Computed values

Task: estimate the HISS result for ordered Sr0.5Ca0.5YAu2Zn2 (space group C2/m, no. 12) ((001) plane strained biaxially by +1.2%).
Answer: E_strained − E_unstrained 1.928 meV per atom and average in-plane normal stress (+ tensile, − compressive) 1.158 GPa

Q: What does MS2 give for Nb2Ta3MoC3 (space group P3m1, no. 156) (remark: doubtful)?
A: The near-Fermi-level density of states (DOS, window half-width ≈ 0.2 eV) is 0.334 states/eV per atom.